Calculated properties

| Compound | Space group | Functional | Remark | Longitudinal sound speed in the polycrystalline material [km s⁻¹] | Transverse sound velocity v$_{t}$ of the polycrystalline aggregate [km s⁻¹] | Θ$_{D}$ (elastic) [K] |
|---|---|---|---|---|---|---|
| Li$_{7}$Co | Fm$\bar{3}$m | PET-OMat-S (machine-learned potential) | not the ground state | 4.349 | 2.232 | 294.3 |
| ordered Ta$_{0.5}$Nb$_{0.5}$Co$_{3}$ | Pmm2 | PBEsol | - | 5.771 | 3.131 | 458.4 |
| Cu$_{2}$LuMg | Amm2 | PBEsol | - | 3.894 | 1.995 | 254.3 |
| B$_{4}$AlP$_{3}$As$_{2}$ | Imm2 | PBEsol | - | 8.593 | 5.322 | 725.3 |